Computed values

* the gas-phase insertion NbF5 + SiHCl → Nb(SiHClF)F4: ωB97X-D3(BJ) length of the reacting Nb–F bond in the first reactant 1.87 Å, Mayer bond order of the first reactant's reacting niobium–fluorine bond 0.93, q(Nb) (Hirshfeld, reactant 1) 1.16 e